In$_6$PdY (P4/mmm) was studied in DFT (r2SCAN), where its ε″ (interband, 3 eV) equals 14 and its ε″ (interband, 5 eV) equals 4.4. GaAl5 (Cmmm) was studied in DFT (r2SCAN), where its ε″ (interband, 3 eV) equals 6.9 and its ε″ (interband, 5 eV) equals 1.3. Within r2SCAN+rVV10, BaGeP (Pmma) is found to have an ε″ (interband, 3 eV) of 6.0 and an ε″ (interband, 5 eV) of 8.1. Within DFT (r2SCAN), PtRh$_3$Zr$_4$ (Pm) is found to have an ε″ (interband, 3 eV) of 18 and an ε″ (interband, 5 eV) of 13. Within DFT (r2SCAN), Ru$_5$Sc$_2$B$_2$Sb (P4/mbm) is found to have an ε″ (interband, 0.5 eV) of 86, an ε″ (interband, 0.75 eV) of 33, an ε″ (interband, 1 eV) of 22, an ε″ (interband, 1.25 eV) of 17, an ε″ (interband, 1.5 eV) of 14 and an ε″ (interband, 2 eV) of 13. Zr9Mo4Si (P63/mmc) was studied in DFT (r2SCAN), where its ε″ (interband, 0.5 eV) equals 85, its ε″ (interband, 0.75 eV) equals 60, its ε″ (interband, 1 eV) equals 45, its ε″ (interband, 1.25 eV) equals 40, its ε″ (interband, 1.5 eV) equals 38 and its ε″ (interband, 2 eV) equals 29. Within DFT (r2SCAN), Pt2AuTe3 (P-3m1) is found to have an ε″ (interband, 3 eV) of 12 and an ε″ (interband, 5 eV) of 7.4. Within DFT (r2SCAN), LaAu4Si2 (Cmmm) is found to have an ε″ (interband, 0.5 eV) of 44, an ε″ (interband, 0.75 eV) of 39, an ε″ (interband, 1 eV) of 28, an ε″ (interband, 1.25 eV) of 27, an ε″ (interband, 1.5 eV) of 19 and an ε″ (interband, 2 eV) of 15. Within DFT (r2SCAN), IrBe2 (Cmcm) is found to have an ε″ (interband, 3 eV) of 13 and an ε″ (interband, 5 eV) of 8.9. Within DFT (r2SCAN), YPd4In2Ga (R-3m) is found to have an ε″ (interband, 3 eV) of 9.6 and an ε″ (interband, 5 eV) of 6.1. Mn$_4$K$_3$F$_{12}$ (Im$\bar{3}$m) was studied in r2SCAN+U, where its ε″ (interband, 3 eV) equals 0.00 and its ε″ (interband, 5 eV) equals 0.00. Zn$_2$PdTi$_5$ (I4/mmm) was studied in DFT (r2SCAN), where its ε″ (interband, 0.5 eV) equals 87, its ε″ (interband, 0.75 eV) equals 56, its ε″ (interband, 1 eV) equals 48, its ε″ (interband, 1.25 eV) equals 37, its ε″ (interband, 1.5 eV) equals 25 and its ε″ (interband, 2 eV) equals 16. PtPd$_2$Co (P4/mmm) was studied in DFT (r2SCAN), where its ε″ (interband, 0.5 eV) equals 80, its ε″ (interband, 0.75 eV) equals 63, its ε″ (interband, 1 eV) equals 53, its ε″ (interband, 1.25 eV) equals 41, its ε″ (interband, 1.5 eV) equals 30 and its ε″ (interband, 2 eV) equals 22. AlMg$_5$Sc$_2$ (Amm2) was studied in DFT (r2SCAN), where its ε″ (interband, 3 eV) equals 12 and its ε″ (interband, 5 eV) equals 5.7. Within DFT (r2SCAN), Hf2Fe3Si (P63/mmc) is found to have an ε″ (interband, 0.5 eV) of 55, an ε″ (interband, 0.75 eV) of 43, an ε″ (interband, 1 eV) of 41, an ε″ (interband, 1.25 eV) of 35, an ε″ (interband, 1.5 eV) of 35 and an ε″ (interband, 2 eV) of 25. MgCa$_3$Sr$_2$ (Cmmm) was studied in DFT (r2SCAN), where its ε″ (interband, 0.5 eV) equals 75, its ε″ (interband, 0.75 eV) equals 32, its ε″ (interband, 1 eV) equals 18, its ε″ (interband, 1.25 eV) equals 13, its ε″ (interband, 1.5 eV) equals 8.1 and its ε″ (interband, 2 eV) equals 4.1. Within DFT (r2SCAN), BiAu$_2$Ho$_5$ (I4/mcm) is found to have an ε″ (interband, 3 eV) of 8.8 and an ε″ (interband, 5 eV) of 7.3. In$_2$Rh$_2$Y (P2$_1$/m) was studied in DFT (r2SCAN), where its ε″ (interband, 0.5 eV) equals 67, its ε″ (interband, 0.75 eV) equals 44, its ε″ (interband, 1 eV) equals 26, its ε″ (interband, 1.25 eV) equals 19, its ε″ (interband, 1.5 eV) equals 22 and its ε″ (interband, 2 eV) equals 16. Within DFT (r2SCAN), Al$_5$NiMnZr (I4mm) is found to have an ε″ (interband, 3 eV) of 17 and an ε″ (interband, 5 eV) of 12. Within r2SCAN+rVV10, V$_2$S (P4/nmm) is found to have an ε″ (interband, 3 eV) of 17 and an ε″ (interband, 5 eV) of 8.1. Within DFT (r2SCAN), AuLa$_2$O$_4$ (Cmce) is found to have an ε″ (interband, 0.5 eV) of 0.04, an ε″ (interband, 0.75 eV) of 0.05, an ε″ (interband, 1 eV) of 0.04, an ε″ (interband, 1.25 eV) of 0.04, an ε″ (interband, 1.5 eV) of 0.05 and an ε″ (interband, 2 eV) of 2.0. Within DFT (r2SCAN), InTiHf$_2$ (I4/mmm) is found to have an ε″ (interband, 3 eV) of 14 and an ε″ (interband, 5 eV) of 7.1. Within DFT (r2SCAN), InZnCuSc (F$\bar{4}$3m) is found to have an ε″ (interband, 3 eV) of 16 and an ε″ (interband, 5 eV) of 10. ScLaSb (P4/nmm) was studied in r2SCAN+rVV10, where its ε″ (interband, 3 eV) equals 11 and its ε″ (interband, 5 eV) equals 6.8.